Task: estimate the hybrid DFT (HSE06) result for the magnesium–potassium complex (Mg_Si–K_i) in alpha-quartz SiO2 (charge 0, spin 1/2, about C1 symmetry, nucleus: Mg with 4 O at 1.82 to 2.03 Å, part of the defect, 1.88 Å from the atom with the most spin) (remark: HSE06, which gave the structure, may spread the hole too far; the isotropic part lacks core polarization).
Answer: isotropic hyperfine constant a(²⁵Mg) 3.92 MHz and b(²⁵Mg) = (A∥ − a)/2 -0.24 MHz

Q: What does PBEsol on HSE06 geometries give for substitutional osmium on the aluminum site in wurtzite AlN (charge 0, spin 1/2, about Cs symmetry, nucleus: Al with 4 N at 1.89 to 1.92 Å, 3.3 Å from the atom with the most spin, mean of 2 alike)?
A: The ²⁷Al C_Q is 3.27 MHz and the atomic spin population (Voronoi partitioning) is 0.002 electrons.

Task: estimate the hybrid DFT (HSE06) result for the titanium–nitrogen complex (Ti_Hf–N_i) in monoclinic HfO2 (charge +2, spin 1/2, about C1 symmetry, nucleus: O with 1 N at 1.35 Å, 1 Ti at 2.18 Å and 2 Hf at 2.30 to 2.43 Å, 1.35 Å from the atom with the most spin).
Answer: ¹⁷O A_iso -16.6 MHz, axial component of the ¹⁷O hyperfine tensor, (A∥ − A_iso)/2 -25.7 MHz, quadrupolar coupling constant χ of oxygen-17 -11.2 MHz, asymmetry parameter of the electric-field-gradient (EFG) tensor 0.25, atomic spin population (Voronoi partitioning) 0.134 electrons and PAW-sphere s spin population of the atom 0.002 electrons

Task: estimate the PBEsol ΔSCF on r²SCAN+rVV10 geometries result for an N atom (bonded to 2 C and Si) of intact adsorbed SiH3(NiPr2) on bare W(110) (coverage 0.88 per nm²) (remark: its lab check passed, but had no case like this; partly dissociated, with a bond stretched by over 18%; at best metastable, as a reacted form is lower).
Answer: N 1s binding energy (referenced to the Fermi level, calibrated to one measured line) 398.18 eV

Q: What does DD-PBE0 on HSE06 geometries give for the gallium–silicon complex (Ga_Ge–Si_Ge) in rutile GeO2 [P4_2/mnm] (charge 0, spin 1/2, about Cs symmetry, nucleus: Ge with 6 O at 1.87 to 1.92 Å, 4.27 Å from the atom with the most spin, mean of 2 alike)?
A: The C_Q(⁷³Ge) is 17.8 MHz and the atomic spin population (Voronoi partitioning) is 0.000 electrons.

Q: What does HSE06 ΔSCF on r²SCAN+rVV10 geometries give for a C atom (in C9H21O3Ti; bonded to 3 H and C; one of 6 alike) of the adsorbed product of the step O-H* + Ti(OiPr)4 → O-Ti(OiPr)3* + iPrOH on OH-terminated β-Ga2O3(010) with 5.8 terminal and 5.8 bridging hydroxyls per nm² (adsorption density 0.73 nm⁻²) (remark: its lab check passed, but had no case like this; the product may have lower forms)?
A: The C 1s binding energy (referenced to the vacuum level of the adsorbate-free surface, calibrated to one measured line) is 289.89 eV.

Q: What does rev-vdW-DF2 give for the elementary step Pt(CH3)F5* + * → PtF5* + CH3* on Pt(111) (remark: this method puts whole depositions too far uphill)?
A: The ΔE_rxn (species adsorbed separately) is 0.08 eV.

Q: What does hybrid DFT (HSE06) give for the gallium–vacancy complex (Ga_Al–V_O) in θ-Al2O3 [C2/m] (charge +1, spin 1/2, on the Al site with 4 O at a mean 1.77 Å and the O site with 3 Al at a mean 1.83 Å, about Cs symmetry, nucleus: O with 4 Al at 1.85 to 2.00 Å, 4.05 Å from the atom with the most spin) (remark: this charge is never the stable one)?
A: The ¹⁷O A-tensor eigenvalue of smallest magnitude is -10.5 MHz, the intermediate-magnitude principal value of the ¹⁷O hyperfine tensor is -10.6 MHz, the ¹⁷O A-tensor eigenvalue of largest magnitude is -17.6 MHz and the core correction A_1c to the ¹⁷O Fermi-contact hyperfine coupling is 1.54 MHz.